Calculated properties

| Compound | Symmetry | System | Functional | Result | observed |
|---|---|---|---|---|---|
| Y2Ir3PtGa4 | P-4m2 | - | PBE | magnetic moment 0.00 μB per atom | - |
| Ag2HgCl6 | I41/amd | - | r²SCAN+rVV10 | volume 31.3 Å³ per atom | - |
| Zr3As | I-4 | - | r²SCAN | formation energy -0.82 eV per atom | - |
| Na3AgS2 | Ibam | - | r²SCAN+rVV10 | density 2.94 g/cm³; energy above competing phases -6 meV/atom; cohesive energy 3.13 eV/atom | - |
| LuY2Ge2 | P4/mbm | - | r²SCAN | formation energy -0.89 eV per atom | - |
| TlCu3S2 | P6_3/mmc | - | HSE06 | formation energy -0.32 eV per atom | TlCu3S2 (C2/m): formation enthalpy = -159.2 kJ/mol (298 K, EMF) |
| MgSiF6 | R-3 | gap: HSE06, wavelength: 157, thickness: 500 | an independent-particle absorption spectrum (r²SCAN, shifted to HSE06's gap) | Abbe number 156.2 | - |
| SrPdCd2 | Cmcm | - | r²SCAN | density 7.22 g/cm³; energy above competing phases -24 meV/atom; cohesive energy 2.53 eV/atom; states at Fermi level 0.55 per eV per atom | - |
| LiTi2S4 | P-3m1 | - | r²SCAN | density 3.09 g/cm³; energy above competing phases 25 meV/atom; cohesive energy 4.83 eV/atom; states at Fermi level 0.37 per eV per atom | - |
| Mn2Si2O7 | Cm | - | r²SCAN+U | largest atomic moment 3.26 μB; magnetisation 0.00 T; lead of parallel spins over the best other order -5 meV per magnetic atom | - |
| Li2EuGeS4 | I-42m | - | r²SCAN | formation energy -1.42 eV per atom | - |
| H2SiO2 | R-3m | - | r²SCAN | magnetic moment 0.00 μB per atom | - |